Calculated properties

Within GGA-PBEsol, wurtzite GaN doped with 16.7% Gd on the cation sites ((0001) film at -3% biaxial strain, one quasi-random Ga40Gd8N48 cell) (remark: the same calculation in r2SCAN+rVV10 missed its lab check) is found to have a high-frequency relative permittivity ε_∞ perpendicular to c of 6.28 and an ε_∞,∥ of 6.57.
a-HfO2/a-InGaZn4O7 interface with a nearby oxygen vacancy (0.9 Å into the amorphous InGaZn4O7 from interface 2, total charge 0, reaction: the O vacancy + H2 → 2 H on its cations) was studied in HSE06 (remark: one path at one site in one model; an end point may not be fully relaxed; more than one step, with one saddle converged; not checked against measurements), where its E_TS relative to neutral site + H2(g) equals 1.20 eV.
Within RPBE on r2SCAN geometries, cobalt on an aluminum site at an antiphase domain boundary lying on (111) in Al3Sc (scandium trialuminide) (space group Pm-3m, no. 221) (with a shift of 1/2[1-10]) (remark: not checked against measurements) is found to have a segregation energy at the site closest to the fault plane (negative = bound) of 0.220 eV and a segregation energy at the lowest-energy site near the fault (negative = bound) of -0.025 eV.
Within rev-vdW-DF2, an ordered monolayer of the phosphonic acid C11H25O3P (R-PO(OH)2 → RPO3H* + ½ H2, R = undecyl) on pristine (100) facet of Cu (5.26 molecules per nm², 2 per cell) (remark: this kind of calculation missed its lab check; such tilts were far too large; a proton has passed between the heads, so the equation gives their average form) is found to have an average chain tilt angle with respect to the surface normal of 24 degrees.
Within LDA, monoclinic (P21/c) HfO2 with Mg on 6.25% of the cation sites and compensating vacancies on 3.12% of the O sites (stress-free, one quasi-random Hf30Mg2O62 cell) (remark: not checked against measurements) is found to have a shortest pseudocubic lattice parameter of 5.059 Å, an intermediate pseudocubic lattice parameter of 5.108 Å and a longest pseudocubic lattice constant of 5.222 Å.
Within HSE06, Co_Mo with an adjacent S vacancy in freestanding single-layer 2H-MoS2 (remark: such values missed their lab check) is found to have a (0/+) donor level above the valence band of 0.41 eV, a (0/+) donor level below the conduction band of 1.81 eV, a position of the +1/0 defect transition level relative to E_vac of -5.96 eV, a (−/0) acceptor level above the valence band of 1.43 eV, a (−/0) acceptor level below the conduction band of 0.79 eV and a position of the 0/-1 defect transition level relative to E_vac of -4.95 eV.
alpha-tantalum was studied in r2SCAN (VASP) (remark: not checked against measurements), where its ρ₀λ figure of merit in the constant-mean-free-path approximation equals 4.33 ×10⁻¹⁶ Ω m².
Within r²SCAN, undissociated screw dislocation with interstitial Fe at its core, in Si (silicon) (space group Fd-3m, no. 227) (Burgers vector 1/2⟨110⟩, line along ⟨110⟩, core structure: glide set, reconstructed with a double period, one defect per 15.4 Å of line) is found to have a d_NN(Fe), bulk, q = +1 of 2.41 Å, a Löwdin atomic charge on Fe in the bulk (q = +1) of 0.77 e and a Hirshfeld magnetic moment of Fe in the bulk in charge state +1 of 2.46 μB.
Within ωB97M(2)//PBE0-D3(BJ), the gas-phase reaction [ZnCl(OtBu)]2 → 2 ZnCl(OtBu) (remark: not checked against measurements) is found to have an enthalpy change of dissociation at 298 K of 199.8 kJ/mol.
gaseous TaClBr4 (name: tetrabromochlorotantalum) was studied in ωB97M-V without VV10//ωB97X-D3(BJ), where its electric dipole moment equals 0.02 D.
gaseous Hf(OMe)3(NCMe) (name: (acetonitrile)trimethoxohafnium) was studied in ωB97M-V//ωB97X-D3(BJ) (remark: not checked against measurements), where its adiabatic ionization potential equals 4.54 eV.
Within GGA-PBEsol, wurtzite Al0.75Sc0.25N with Zn on 18.8% of the cation sites and compensating vacancies on 6.25% of the N sites (stress-free, one quasi-random Al27Sc12Zn9N45 cell) is found to have a longitudinal wave velocity along the c axis at constant electric displacement of 7.53 km/s.
Substitutional Li on the Al sublattice paired with a single Al vacancy in Al3Li (space group Pm-3m, no. 221) was studied in GGA-PBEsol (remark: not checked against measurements), where its binding energy (> 0 is attractive) for Al vacancy and Li on Al's site equals 0.07 eV.
Within CCSD(T)//ωB97X-D3(BJ), the gas-phase dissociative electron attachment e⁻ + YCl2(OEt) → YCl(OEt)⁻ + Cl (remark: not checked against measurements) is found to have a thermochemical threshold at 0 K of 4.03 eV.
An O atom (bonded to 1 In, 1 Ga and 1 Zn; 2.23 Å from the defect) at interstitial H (charge +1; as a hydroxyl; nearest metals Zn at 2.4 Å, Ga at 2.5 Å, In at 2.8 Å, In at 2.9 Å and Zn at 2.9 Å) in InGaZnO4 in the amorphous state was studied in LAK on r2SCAN geometries (remark: such values missed their lab check; a learned potential made the glass; includes a lasting rearrangement of the glass), where its electric quadrupole coupling constant C_Q of the O-17 nucleus equals 4.87 MHz.
Within HSE06-D3(BJ)//r2SCAN+rVV10, the reaction O-H* + WCl5 → O-WCl4* + HCl at a full inhibitor layer of bis(dimethylamino)dimethylsilane (bound by SiMe2(NMe2)2 + H* → SiC4H12N* + C2H7N; 2.1 per nm²) on amorphous SiO2 with 4.1 OH per 100 Å² of surface (1.45 nm² cell) (remark: not checked against measurements; an unconfirmed saddle; one patch of a glass that a learned potential made; the slab has a lower form) is found to have a saddle-point energy relative to the isolated reactants of 0.04 eV, a reaction barrier from the adsorbed state of 1.14 eV and an E_TS(inhibited) − E_TS(uninhibited), each at its best site of 0.60 eV.
BH2OCH(CH2N(CH3)2)(CH3) adsorbed at the (111) facet of Ni was studied in rev-vdW-DF2, where its shortest B-Ni distance (adsorbate B, surface Ni) equals 2.01 Å, its shortest H-Ni distance (adsorbate H, surface Ni) equals 1.54 Å, its shortest N-Ni distance (adsorbate N, surface Ni) equals 2.19 Å, its maximum B-H bond length within the adsorbate equals 1.44 Å, its d_B–O of the adsorbed species equals 1.40 Å and its d_O–C of the adsorbed species equals 1.44 Å.
Within DD-PBE0 on HSE06 geometries, interstitial H next to interstitial H in Si2N2O (space group Cmc21) (charge +1, spin 1/2, about C1 symmetry, nucleus: Si with 1 O at 1.62 Å and 3 N at 1.72 to 1.73 Å, 2.72 Å from the atom with the most spin) (remark: this charge is never the stable one; the isotropic part lacks core polarization) is found to have an isotropic hyperfine interaction with the ²⁹Si nucleus of -1.23 MHz and an axial component b of the ²⁹Si hyperfine tensor (A∥ = a + 2b) of -0.60 MHz.
an isolated neutral Se–Hf atom pair (lowest electronic state found, classical scattering by the repulsive part of the potential, by centre-of-mass energy) was studied in scalar-relativistic r2SCAN (remark: not checked against measurements), where its momentum transfer cross-section σ_mt at a collision energy of 100 eV equals 4.77 Å², its momentum transfer cross-section σ_mt at a collision energy of 300 eV equals 3.04 Å², its momentum transfer cross-section σ_mt at a collision energy of 1000 eV equals 1.70 Å² and its momentum transfer cross-section σ_mt at a collision energy of 3000 eV equals 0.955 Å².
An O atom (bonded to 4 In; 3.28 Å from the defect) at an O vacancy (charge 0; the missing O was bonded to 2 In and 1 Ga; nearest metals Ga at 1.6 Å, In at 2.0 Å, In at 2.2 Å, Ga at 3.0 Å and In at 3.5 Å) in amorphous oxide of In and Ga in the atomic ratio 3:1 was studied in r²SCAN (remark: not checked against measurements; a learned potential made the glass; with the core hole its sign may differ), where its initial-state ΔBE(O 1s) vs. the O mean in the defect-free film equals 0.22 eV and its O 1s binding energy shift without final-state effects, relative to the same atom in the absence of the defect equals 0.12 eV.
Within B2GP-PLYP-D3(BJ)//ωB97X-D3(BJ), the gas-phase dissociation MgH(iPr) → MgH + iPr (remark: not checked against measurements) is found to have a D_0 of 2.12 eV.
an O vacancy with added 2 H near the interface of SiO2 on the polar faces of 4H-SiC (0.9 Å into the amorphous SiO2 from interface 1, the Si face, (0001), of 4H-SiC against SiO2) was studied in r²SCAN (remark: one site in one model; not checked against measurements), where its binding energy (positive if bound) relative to 2 separate atoms of interstitial H 4.1 Å into the amorphous SiO2 (Fermi level at mid-gap of 4H-SiC) equals 2.62 eV and its binding energy (positive if bound) relative to 2 separate atoms of interstitial H 4.1 Å into the amorphous SiO2 (Fermi level at the CBM of 4H-SiC) equals 2.37 eV.
A nitrogen–hydrogen defect pair (N_i–H_i) in m-hafnia (charge -1, spin 1/2, about C1 symmetry, nucleus: Hf with 7 O at 2.12 to 2.30 Å, 1 N at 2.21 Å and 1 H at 2.45 Å, 2.21 Å from the atom with the most spin) was studied in HSE06 (remark: this charge is never the stable one; the isotropic part lacks core polarization), where its smallest-magnitude principal value of the ¹⁷⁷Hf hyperfine tensor equals -23.2 MHz, its ¹⁷⁷Hf A-tensor eigenvalue of intermediate magnitude equals -23.8 MHz and its largest-magnitude principal value of the ¹⁷⁷Hf hyperfine tensor equals -25.1 MHz.
Within r2SCAN-D4//PBE0-D3(BJ), the gas-phase reaction SiHMe(OEt)2 + HF → SiMeF(OEt)2 + H2 is found to have a heat of reaction at 298 K (ΔH, negative if exothermic) of -160.6 kJ/mol.
the gas-phase conversion of TiCl4 to Ti(SiH3)Cl3 via silylation by SiH4 with release of HCl was studied in PW6B95-D3(BJ)//ωB97X-D3(BJ) (remark: not checked against measurements), where its heat of reaction ΔH at 298 K equals 154.2 kJ/mol.
Within PBEsol + Landauer transport, C_i in bcc W at the asymmetric Σ75 GB (3 -4 0)/(2 -11 10), 52.2° (site ranked 3 of 135 from the most stable by a learned potential, 0.66 solute atoms per nm²) (remark: the same calculation in r2SCAN missed its lab check on pure metals' clean boundaries) is found to have a solute contribution to the specific grain boundary resistance of -0.005 fΩ m², a RA of 1.47 fΩ m², a 1 − T̄ for electrons incident from the (3 -4 0) grain (T̄ = mean transmission probability) of 56.5 %, a 1 − T̄ for electrons incident from the (2 -11 10) grain (T̄ = mean transmission probability) of 57.1 % and a Landauer–Büttiker conductance per unit area of 0.3858 ×10¹⁵ S/m².
the gas-phase dissociative ionization e⁻ + CuCl(PMe3) → Cu(PMe3)⁺ + Cl + 2 e⁻ was studied in r2SCAN-D4//ωB97X-D3(BJ) (remark: not checked against measurements), where its thermochemical threshold at 0 K equals 10.51 eV.
One triplet O2 molecule in Al2SiO5 in the amorphous state (at one cell's lowest site, centred 2.38 Å from the nearest atom of the undisturbed glass, closest contact O to Al 2.54 Å) was studied in PBE0-D3(BJ) on r2SCAN+rVV10 geometries (remark: not checked against measurements; a learned potential made the glass; bonds of the glass change; the search can miss sites where the gas takes an electron or reacts; counted from a lower form of the glass), where its solution energy E_sol (gas-phase reference, negative = bound) equals 0.53 eV.
atomic P adsorbed on Si-terminated tetragonal WSi2(112) was studied in RPBE//rev-vdW-DF2 (remark: the same calculation in rev-vdW-DF2 missed its lab check; the surface itself rearranges), where its ΔE_form (ref. PH3(g) and H2(g)) equals -0.80 eV.
Rh(acac)(cod) adsorbed on Rh(211) (acac: acetylacetonate, cod: 1,5-cyclooctadiene) was studied in r2SCAN+rVV10//rev-vdW-DF2 (remark: the same calculation in rev-vdW-DF2 missed its lab check on binding energies; the slab's lower magnetic state isn't used), where its harmonic Gibbs free energy of adsorption at 10 Pa and 200 °C equals -2.14 eV, its harmonic Gibbs free energy of adsorption at 10 Pa and 300 °C equals -1.82 eV and its harmonic Gibbs free energy of adsorption at 10 Pa and 400 °C equals -1.50 eV.
Ag_Al in NiAl(110) (Al/Ni-terminated, site depth 4.2 Å) was studied in rev-vdW-DF2 (remark: this method missed its lab check on pure metals), where its ΔE_sub (Ag from Ag(s), Al to Al(s)) equals 1.64 eV.
AlH2(N(CH3)3)* decomposition to AlH2* and N(CH3)3* on the aluminum-terminated (110) surface of Al3Ti was studied in optB88-vdW//rev-vdW-DF2 (remark: this method puts whole depositions too far uphill), where its ΔE_rxn (species adsorbed separately) equals 0.07 eV.